crystal & case & theory & remark & result \\
\hline
α-cristobalite SiO$_{2}$(101) with a single-silanol density of 4.9 nm⁻² & band of the antisymmetric O-H stretch of hydrogen-bonded OH2 bonded to La (one mode per cell) at the reacting site before the step La-O-H* + HfCl4 → La-O-HfCl3* + HCl (earlier: LaCp3 binds at O-H and loses Cp as CpH, then H2O replaces the grafted group's Cp with OH, releasing CpH (twice)), 1.6 nm² supercell & rev-vdW-DF2 & other bonds also changed, which the equation doesn't show & average interatomic distance in the bonds that stretch 0.982 Å \\
(0001)-oriented α-Al$_{2}$O$_{3}$ with a hydroxylated surface (15.3 bridging OH sites/nm²) & band of the O-H stretch of hydrogen-bonded OH bonded to two Al (the higher in wavenumber of 2 such; one mode per cell) at the reacting site after the step O-SiMe3* + ZnEt2 → O-ZnEt* + SiMe3Et (earlier: SiMe3(NMe2) binds at O-H and loses NMe2 as HNMe2), 1.4 nm² supercell & rev-vdW-DF2 & the product may have lower forms & average interatomic distance in the bonds that stretch 0.975 Å \\
bare Ru(0001) surface & band of the antisymmetric C-H stretch of CH3 bonded to Si (2 modes per cell) at the reacting site before the step SiMe3* → SiMe2* + Me* (earlier: SiMe3(NMe2) dissociates at its bond to NMe2), 1.0 nm² supercell & r²SCAN+rVV10 & - & average interatomic distance in the bonds that stretch 1.094 Å; longitudinal interatomic force constant (Cartesian IFC) of the bond 30.2 eV/Å² \\
Si(001)-(2×1) slab with the remaining surface sites passivated by hydrogen & band of the symmetric Ge-H stretch of GeH2 bonded to Ge and Si (one mode per cell) at the reacting site after the step Ge2H6(g) → Ge2H5* + H* (at the two atoms of one dimer (bare Si and bare Si)), 2.4 nm² supercell & PBEsol & the product may have lower forms & average interatomic distance in the bonds that stretch 1.543 Å \\
amorphous InGaZnO$_{4}$ with 6.9 OH/nm² & band of the antisymmetric Hf-Cl stretch of Cl bonded to Hf (one mode per cell) at the reacting site after the step O-H* + O-HfCl3* → (O)2HfCl2* + HCl (earlier: HfCl4 binds at O-H and loses Cl as HCl), 1.2 nm² supercell & r²SCAN+rVV10 & one small patch, and a learned potential made the glass; the product may have lower forms & average interatomic distance in the bonds that stretch 2.352 Å; longitudinal interatomic force constant (Cartesian IFC) of the bond 14.0 eV/Å² \\
bare Al(111) surface & band of the Al-Cl stretch of Cl bonded to Al (one mode per cell) at the reacting site after the step MoCl4* → MoCl3* + Cl* (earlier: MoCl5 dissociates at its bond to Cl), 1.1 nm² supercell & PBEsol & the product may have lower forms & average interatomic distance in the bonds that stretch 2.117 Å \\
amorphous Si3N4 with 4.3 NH2 and 4.3 NH per nm² & band of the antisymmetric N-H stretch of weakly hydrogen-bonded NH2 bonded to Si (mixed with the symmetric N-H stretch of hydrogen-bonded NH2 bonded to Si; one mode per cell) at the reacting site before the step N-H* + HfCl4 → N-HfCl3* + HCl, 1.2 nm² cell & r²SCAN+rVV10 & one small patch, and a learned potential made the glass & average interatomic distance in the bonds that stretch 1.016 Å; longitudinal interatomic force constant (Cartesian IFC) of the bond 39.9 eV/Å²; contribution of the assigned motion to the band 50 %; H···N hydrogen-bond length 2.34 Å \\
bare Mo(110) surface & band of the antisymmetric Ru-C stretch of CH2 bonded to C and Ru (2 modes per cell) at the reacting site after the step Ru(dmbd)(CO)3 → Ru(dmbd)(CO)2* + CO* (dmbd = 2,3-dimethylbutadiene), 1.1 nm² supercell & rev-vdW-DF2 & the product may have lower forms & average interatomic distance in the bonds that stretch 2.227 Å \\
bare W(110) surface & band of the antisymmetric W-O stretch of O bonded to Mo and two W (one mode per cell) at the reacting site before the step MoO2Cl* → MoO2* + Cl* (earlier: MoO2Cl2 dissociates at its bond to Cl), 1.1 nm² supercell & rev-vdW-DF2 & other bonds also changed, which the equation doesn't show & average interatomic distance in the bonds that stretch 2.164 Å \\
bare Cu(111) surface & band of the antisymmetric N-C stretch of CH3 bonded to N (mixed with the rock of CH3 bonded to N; the higher in wavenumber of 2 such; one mode per cell) at the reacting site after the step SiMe3(NMe2) → SiMe3* + NMe2*, 0.9 nm² supercell & rev-vdW-DF2 & the product may have lower forms & average interatomic distance in the bonds that stretch 1.469 Å \\
otherwise hydrogen-passivated Si$_{0.5}$Ge$_{0.5}$(001)-2×1 surface & band of the antisymmetric Ge-H stretch of GeH3 bonded to Si (4 modes per cell) at the reacting site after the step Ge2H6(g) → GeH3* + GeH3* (at the two atoms of one dimer (bare Si and bare Si)), 2.5 nm² supercell & r²SCAN+rVV10 & the product may have lower forms & average interatomic distance in the bonds that stretch 1.530 Å; longitudinal interatomic force constant (Cartesian IFC) of the bond 15.6 eV/Å² \\
AlN(10$\bar{1}$0) surface with each top-layer Al capped by one OH and each top-layer N by one H & band of the antisymmetric C-H stretch of CH3 bonded to N (the higher in wavenumber of 2 such; 5 modes per cell) at the reacting site after the step O-H* + Hf(NMe2)4 → O-Hf(NMe2)3* + HNMe2, 0.9 nm² supercell & rev-vdW-DF2 & the product may have lower forms & average interatomic distance in the bonds that stretch 1.104 Å \\
hydroxylated monoclinic HfO2(-111), with 2.3 terminal OH and 2.3 bridging OH per nm² & band of the antisymmetric Hf-O stretch of O bonded to three Hf and Ru (one mode per cell) at the reacting site after the step O-H* + Ru(EtCp)(dmpd) → O-Ru(EtCp)* + Hdmpd (dmpd = 2,4-dimethylpentadienyl), 1.3 nm² cell & PBEsol & the product may have lower forms & average interatomic distance in the bonds that stretch 2.137 Å \\
fully passivated Ge(100)-2×1 with one SH on each dimer atom along one side of the row and one H on each along the other & band of the symmetric C-H stretch of CH3 bonded to Si (3 modes per cell) at the reacting site after the step S-H* + SiMe3(NMe2) → S-SiMe3* + HNMe2, 1.3 nm² supercell & rev-vdW-DF2 & the product may have lower forms & average interatomic distance in the bonds that stretch 1.103 Å \\